Simulation summary

Q: What does CHGNet 0.3.0 (machine-learned potential) give for the (100) surface of UVC2 (space group Pnma) (8.3 Å film)?
A: The E_surf is 2.39 J m⁻².

Q: What does r2SCAN give for a lead-on-bismuth substitution in tetragonal LaBiO₂Te (space group I4mm) (1/5 substitution)?
A: The a is 4.076 angstrom, the cell length c is 13.20 angstrom, the average of the 4 shortest interatomic distances from the doping site is 2.523 angstrom and the per-atom volume change ΔV/V_0 is 2.921 %.

Task: estimate the PBEsol result for a neutral iridium monovacancy (4-fold site) in tetragonal SrIr₂In₂ (space group P4/nmm) (30-site supercell, all Δμ = 0 relative to the elemental phases).
Answer: E_f -0.24 eV

Task: estimate the PBEsol+DMFT result for the orthorhombic YCo₂In (001) surface (space group Pmma) (21.2 Å thick film).
Answer: maximum long-time d-shell magnetic moment in the paramagnetic phase 0.725 Bohr magnetons, highest instantaneous on-site magnetic moment of the d electrons 1.563 Bohr magnetons and quasiparticle mass enhancement 1.883